Calculated properties

* bare (-111) surface of monoclinic HfO₂, O atom (bonded to H and O, and to Hf of the surface; donating an H bond to O) of intact adsorbed H2O2, adsorbate coverage of 0.76 per nm²: r²SCAN ΔSCF on r²SCAN+rVV10 geometries (remark: its lab check passed, but had no case like this; at best metastable, as a reacted form is lower; less sure, as electrons probably drifted into a level that the hole pulls down) binding energy E_b of the oxygen 1s level with respect to the vacuum level of the surface without adsorbates (calibrated to one measured line) 538.30 eV, O 1s chemical shift referenced to the substrate's own O 1s line 2.82 eV, final-state relaxation term in BE(O 1s) − BE(substrate O 1s) 0.99 eV